First-principles data

When a N atom occupying an O lattice site in La6MoO12 in R-3 (site 18f at 0.04 0.18 0.89) is calculated with r2SCAN with HSE06 band edges, the unpaired electrons (charge +3) is 0.00, the unpaired electrons (charge +2) is 1, the unpaired electrons (charge +1) is 0.00 and the unpaired electrons (charge -1) is 0.00.

We ran r2SCAN with HSE06 band edges on antisite Ti on the Si sublattice in fresnoite (Ba2O8Si2Ti) (remark: further charges may be stable) and found that its unpaired electrons (charge +2) is 0.00, its unpaired electrons (charge +1) is 1, its unpaired electrons (charge 0) is 0.00 and its unpaired electrons (charge -1) is 1.

We ran r2SCAN+rVV10 with HSE06 band edges on an As interstitial in ordered InAs0.5P0.5 in I-42d and found that its unpaired electrons (charge +1) is 0.00 and its unpaired electrons (charge 0) is 1.

When antisite Ga on the Cu sublattice in 3R-CuGaO2 is calculated with r2SCAN with HSE06 band edges (remark: further charges may be stable), the unpaired electrons (charge +2) is 0.00, the unpaired electrons (charge +1) is 1 and the unpaired electrons (charge 0) is 0.00.

When a C interstitial in cubic diamond (C) is calculated with r2SCAN with HSE06 band edges, the unpaired electrons (charge +1) is 1, the unpaired electrons (charge 0) is 0.00, the unpaired electrons (charge -1) is 1 and the unpaired electrons (charge -2) is 0.00.

When a Li atom occupying a Ca lattice site in Ca4GeN4 in P21/c (site 4e at 0.42 0.24 0.46) is calculated with r2SCAN with HSE06 band edges, the unpaired electrons (charge +3) is 2, the unpaired electrons (charge 0) is 1 and the unpaired electrons (charge -1) is 0.00.

When an I atom occupying a S lattice site in 2H-MoS2 is calculated with r2SCAN+rVV10 with HSE06 band edges, the unpaired electrons (charge +1) is 0.00, the unpaired electrons (charge 0) is 1 and the unpaired electrons (charge -1) is 2.

When the Al interstitial in B-O5Ta2 is calculated with r2SCAN with HSE06 band edges (remark: further charges may be stable), the unpaired electrons (charge +3) is 0.00 and the unpaired electrons (charge +2) is 1.

When antisite B on the N sublattice in BGa7N8 in Cm (site 4b at 0.08 0.28 0.53) is calculated with r2SCAN with HSE06 band edges (remark: further charges may be stable), the unpaired electrons (charge +2) is 0.00, the unpaired electrons (charge -1) is 1 and the unpaired electrons (charge -2) is 0.00.

When a Mn atom occupying an Al lattice site in Al2Se3 in Cc (site 4a at 0 0.07 0) is calculated with r2SCAN with HSE06 band edges, the unpaired electrons (charge +1) is 3, the unpaired electrons (charge 0) is 4 and the unpaired electrons (charge -1) is 5.

We ran r2SCAN+rVV10 with HSE06 band edges on a Ce atom occupying a Cd lattice site in ordered Mg0.5Cd0.5Te0.75Se0.25 in C2 (remark: further charges may be stable) and found that its unpaired electrons (charge +1) is 1 and its unpaired electrons (charge 0) is 2.

We ran r2SCAN with HSE06 band edges on interstitial Si in Ga4SiO8 in C2/m and found that its unpaired electrons (charge +4) is 0.00, its unpaired electrons (charge +2) is 0.00, its unpaired electrons (charge +1) is 1, its unpaired electrons (charge 0) is 0.00 and its unpaired electrons (charge -1) is 1.

We ran r2SCAN with HSE06 band edges on a S interstitial in ordered ZnSe0.75S0.25 in P-43m and found that its unpaired electrons (charge +1) is 1, its unpaired electrons (charge 0) is 0.00 and its unpaired electrons (charge -2) is 0.00.

We ran r2SCAN with HSE06 band edges on antisite Li on the Pt sublattice in I6Li2O18Pt in P3 (remark: further charges may be stable) and found that its unpaired electrons (charge -1) is 0.00, its unpaired electrons (charge -2) is 1 and its unpaired electrons (charge -3) is 0.00.

When Ti vacancy in Ba2Ti4O9F2 in C2/m (site 4i at 0.17 0 0.23) is calculated with r2SCAN with HSE06 band edges, the unpaired electrons (charge +2) is 0.00, the unpaired electrons (charge +1) is 1, the unpaired electrons (charge 0) is 2, the unpaired electrons (charge -1) is 1, the unpaired electrons (charge -2) is 0.00 and the unpaired electrons (charge -4) is 0.00.

We ran r2SCAN+rVV10 with HSE06 band edges on Zn vacancy in Zn3BeTe4 in I-42m (site 2a at 0 0 0) and found that its unpaired electrons (charge -1) is 1 and its unpaired electrons (charge -2) is 0.00.